Computed values

Crystal; System; Theory; Remark; log10 of the uptake rate ratio of Ru(0001) to SiO2 at 250 °C; log10 of the uptake rate ratio of Ru(0001) to SiO2 at 400 °C; log10 of the uptake rate ratio of Ru(0001) to SiO2 at 550 °C
bare Ru(0001) versus amorphous SiO2 with 4.1 OH per nm²; "initial uptake of TaCl5 after the inhibitor aniline (100 Pa; a layer with a one-molecule gap in each cell wherever it stays), precursor at 10 Pa"; transition-state theory on rev-vdW-DF2//r2SCAN+rVV10 (no better than guessing on published processes); "this method missed its lab check on sticking probabilities; first steps on ideal surfaces, not a film's selectivity; one patch of a glass that a learned potential made; the slab has a lower form; this approach missed its lab check on selectivity; uptake on Ru(0001) may be too high"; 0.4; 0.8; 1.0